DFT results

When YCo2B2 (I4/mmm) is calculated with GGA-PBEsol (remark: not checked against measurements), the product ρλ of resistivity and mean free path (constant mean free path, along a) is 18.1 ×10⁻¹⁶ Ω m², the product ρλ of resistivity and mean free path (constant mean free path, along c) is 9.20 ×10⁻¹⁶ Ω m² and the product ρλ of resistivity and mean free path (constant mean free path, averaged over directions) is 13.7 ×10⁻¹⁶ Ω m².
We ran PBE0-D3(BJ)//ωB97X-D3(BJ) on gaseous InBr2I (name: dibromoiodoindium) (remark: not checked against measurements; probably a little low, as the bonds to iodine come out too short) and found that its vertical electron affinity is 1.30 eV and its anion vertical detachment energy is 3.23 eV.
When rutile TiO₂ with 2 Ti replaced by Y and 2 interstitial lithium in a supercell of 8 formula units (lowest arrangement found, stress-free, space group Ima2) is calculated with DD-PBE0 on r²SCAN+rVV10 geometries (remark: not checked against measurements), the calculated band gap is 4.35 eV.
We ran r²SCAN on an In atom (neighbours O at 2.14, 2.16, 2.18, 2.21, 2.22 and 2.44 Å; nearest metal In at 3.20 Å; 5.08 Å from the defect) at an O vacancy (charge +1; the missing O was bonded to 2 In and 2 Zn; nearest metals Zn at 1.7 Å, In at 2.3 Å, In at 2.8 Å, Zn at 3.1 Å and Ga at 3.1 Å) in amorphous In-Ga-Zn-O (In:Ga:Zn = 1:1:2) (remark: not checked against measurements; a learned potential made the glass; it may ionize in a larger cell; this method's Ga and In couplings were 30 to 70% too small in two measured radicals; the isotropic part lacks core polarization; this form is never the stable one in HSE06) and found that its isotropic ¹¹⁵In hyperfine coupling is 116 MHz, its principal ¹¹⁵In hyperfine value (smallest in size) is 115 MHz, its principal ¹¹⁵In hyperfine value (middle in size) is 115 MHz and its principal ¹¹⁵In hyperfine value (largest in size) is 118 MHz.
When IrCl(CO)3 adsorbed on Ir(111) is calculated with detailed balance with unit sticking on optB88-vdW//rev-vdW-DF2 (remark: the same calculation in rev-vdW-DF2 missed its lab check on binding energies), the log10 of the desorption rate constant in s⁻¹ (200 °C) is -15.6, the log10 of the desorption rate constant in s⁻¹ (300 °C) is -9.7 and the log10 of the desorption rate constant in s⁻¹ (400 °C) is -5.6.
We ran RPBE on Mo ad-cluster of 5 atoms on Cu(111) (lowest-lying isomer found, unreacted with the support) (remark: the same calculation in r2SCAN+rVV10 missed its lab check) and found that its binding energy per atom against isolated adatoms (positive if bound) is 1.72 eV, its energy to detach one atom as an isolated adatom is 1.70 eV, its energy per atom relative to the bulk metal is 1.90 eV, its binding energy per atom against free atoms (positive if bound) is 3.75 eV and its energy to split into adsorbed clusters of 3 and 2 atoms is 1.10 eV.
We ran detailed balance with unit sticking on RPBE//rev-vdW-DF2 on WF₅(ads) on Si-terminated WSi₂(112), tetragonal phase (remark: the same calculation in rev-vdW-DF2 missed its lab check on binding energies; some starts fell apart, so it may be short-lived) and found that its log10 of the desorption rate constant in s⁻¹ (200 °C) is 4.6, its log10 of the desorption rate constant in s⁻¹ (300 °C) is 7.0 and its log10 of the desorption rate constant in s⁻¹ (400 °C) is 8.7.
We ran LAK on AuPb₃ intermetallic (I4̄2m, #121) (after r2SCAN structural relaxation) and found that its product ρλ of resistivity and mean free path (constant mean free path, along a) is 25.9 ×10⁻¹⁶ Ω m², its product ρλ of resistivity and mean free path (constant mean free path, along c) is 15.1 ×10⁻¹⁶ Ω m² and its product ρλ of resistivity and mean free path (constant mean free path, from the conductivity's mean over directions) is 20.9 ×10⁻¹⁶ Ω m².
When an unsupported 4-cation-layer slab model of the rutile (P42/mnm) TiO₂ (110) surface (2×1 supercell, 2 HCl adsorbed on each surface per 38 Å² cell) is calculated with one-shot HSE06 on r²SCAN+rVV10 orbitals and geometries (remark: not checked against measurements), the surface energy (mean of both faces, relative to the crystal and free HCl at 0 K) is -0.12 J/m² and the energy change from the bare film (per HCl taken up, negative if favorable) is -0.702 eV.
We ran ωB97M-V//r²SCAN+rVV10 on the reaction N-H* + SiH2(NEt2)2 → N-SiH2(NEt2)* + HNEt2 (SiH2(NEt2)2 = bis(diethylamino)silane) on a-Si₃N₄ with 4.3 NH₂/nm² and 4.3 NH/nm² (2.33 nm² supercell) (remark: not checked against measurements; its edge-sharing tetrahedra may be unusually reactive; one patch of a glass that a learned potential made; the slab has a lower form) and found that its reaction energy (from the separated reactants to the adsorbed products) is -0.97 eV, its reaction energy (from the separated reactants to the separated products) is -0.61 eV and its desorption energy of the gaseous product is 0.36 eV.
When a rutile TiO₂/SiO₂ (110) superlattice (1 and 1 cation planes in turn, stress-free, space group Pmm2, the ideal rutile cell's axes a ≤ b, single domain at 0 K and fixed strain) is calculated with GGA-PBEsol (remark: the same calculation in r2SCAN+rVV10 missed its lab check; the cell is polar, so this may be a frozen ferroelectric's response; undoped rutile TiO2 comes out much too soft), the mean static permittivity is 35.7, the static permittivity normal to the layers is 26.2, the static permittivity along a is 33.6, the static permittivity along b is 33.6 and the static permittivity along c is 40.0.
We ran PBEsol (partly with r²SCAN force constants) + T-matrix and Boltzmann transport on substitutional Ba on the Si site (Ba_Si) in 4H-silicon carbide (4H polytype, quasicubic silicon site, -2 charge state, defect density 1 × 10²⁰ cm⁻³, without phonon-electron scattering, orientational average) (remark: the same calculation in r2SCAN missed its lab check on dopants that give free carriers; the defect's scattering is probably a little low; from a small supercell, whose images affect the defect strongly) and found that its lattice thermal conductivity at 300 K (with only the defect's force-constant change) is 165 W/(m K).